Simulation summary

Within TPSS, YSc₆N₇ (yttrium scandium nitride) (#12) (-1% biaxial strain parallel to (010)) is found to have an energy relative to the unstrained structure of 4.062 meV per atom and a mean in-plane normal stress in the tension-positive convention of -4.693 GPa.

MnFe₃ intermetallic (#166) (+1% biaxial strain parallel to (11-20)) was studied in GGA-PBEsol (remark: doubtful), where its energy relative to the unstrained structure equals 3.012 meV per atom.

CsAgO (cesium silver oxide) (#139) (+1.5% [100] uniaxial strain) was studied in GGA-PBEsol, where its energy relative to the unstrained structure equals 0.514 meV per atom and its uniaxial normal stress (compression negative) equals 0.469 GPa.

In₂GaAlN₄ (indium gallium aluminum nitride) (#6) ([001] axis strained by +2%, remaining dimensions unchanged) was studied in PET-MAD-S 1.6 (machine-learned potential), where its energy relative to the unstrained structure equals 4.397 meV per atom and its uniaxial normal stress (compression negative) equals 5.233 GPa.

Within PET-OMat-S (machine-learned potential), In₄Ga₂P₃As₃ (#8) ([001]–[010] shear strain: +3.6%) is found to have an energy relative to the unstrained structure of 2.241 meV per atom and a shear stress σ_s of 0.757 GPa.

Within PET-OMat-S (machine-learned potential), a sheet of Sc₂PCl₂I (biaxially strained in plane by +1.5%) is found to have an energy relative to the unstrained structure of 2.351 meV per atom and an average in-plane stress (tensile positive) of 1.050 N/m.

AlInO3 (R-3c) (+2% biaxial strain in the (0001) plane, other dimensions held) was studied in MACE-MPA-0 (machine-learned potential), where its energy relative to the unstrained structure equals 12.64 meV per atom and its mean in-plane normal stress in the tension-positive convention equals 9.431 GPa.

Mo3InTe3 (P63/m) (-1% uniaxial strain along [11-20]) was studied in GGA-PBE, where its energy relative to the unstrained structure equals 0.260 meV per atom and its uniaxial normal stress (compression negative) equals -0.323 GPa.